crystal & case & method & remark & Fermi level, counted upwards from the conduction band minimum, at which the ion takes two electrons and parts into a neutral O vacancy and a distant ion (charge +1) [eV] \\
\hline
Cl on O's site in amorphous In-Ga oxide (In:Ga = 1:2) & at an O site originally bonded to Ga at 1.79 Å, Ga at 1.83 Å & HISS & a learned potential made the glass; not checked against measurements; one site in one model & -0.45 \\
F on O's site in amorphous In-Ga-Zn oxide (In:Ga:Zn = 2:1:3) & at an O site originally bonded to Ga at 1.86 Å, Zn at 1.99 Å, Zn at 2.07 Å, In at 2.24 Å & HISS & a learned potential made the glass; not checked against measurements; one site in one model & -0.17 \\
F_O in a-InGaZnO4 (cooling rate 270 K/ps) & at an O site originally bonded to Zn at 1.93 Å, In at 2.06 Å, In at 2.13 Å & HSE06 & a learned potential made the glass; not checked against measurements; one site in one model & 0.80 \\
substitutional F at the O site in a-InGaZnO with In:Ga:Zn = 3:2:1 & at an O site originally bonded to Ga at 1.88 Å, Zn at 2.15 Å, In at 2.17 Å, Ga at 2.25 Å & DD-PBE0 & a learned potential made the glass; not checked against measurements; one site in one model & 0.03 \\
Cl_O in amorphous In-Zn oxide (In:Zn = 2:1) & at an O site originally bonded to Zn at 1.96 Å, Zn at 2.04 Å, In at 2.13 Å, In at 2.20 Å & r²SCAN & a learned potential made the glass; not checked against measurements; one site in one model & 0.96 \\
fluorine incorporated in place of oxygen in the amorphous Ga2O3 network & at an O site originally bonded to Ga at 1.86 Å, Ga at 1.86 Å, Ga at 1.91 Å & r²SCAN & a learned potential made the glass; not checked against measurements; one site in one model & 0.02 \\
F on O's site in amorphous In-Ga-Zn oxide (In:Ga:Zn = 5:1:6) & at an O site originally bonded to In at 2.03 Å, Zn at 2.05 Å, In at 2.09 Å, Zn at 2.44 Å & DD-PBE0 & a learned potential made the glass; not checked against measurements; one site in one model & 0.04 \\
F_O in amorphous In-Zn oxide (In:Zn = 1:1) & at an O site originally bonded to In at 2.10 Å, In at 2.14 Å, In at 2.17 Å, In at 2.18 Å & HSE06 & a learned potential made the glass; not checked against measurements; one site in one model & 0.60 \\
F_O in amorphous In-Zn oxide (In:Zn = 1:3) & at an O site originally bonded to Zn at 1.93 Å, Zn at 2.02 Å, Zn at 2.03 Å, In at 2.11 Å & DD-PBE0 & a learned potential made the glass; not checked against measurements; one site in one model & 0.43 \\
Cl_O in amorphous In-Ga oxide (In:Ga = 1:1) & at an O site originally bonded to Ga at 1.85 Å, Ga at 1.88 Å, Ga at 2.04 Å & r²SCAN & a learned potential made the glass; not checked against measurements; one site in one model & 0.79 \\
Cl_O in amorphous Ga-Zn oxide (Ga:Zn = 1:1) & at an O site originally bonded to Ga at 1.85 Å, Ga at 1.89 Å, Zn at 1.97 Å & DD-PBE0 & a learned potential made the glass; not checked against measurements; one site in one model & -0.63 \\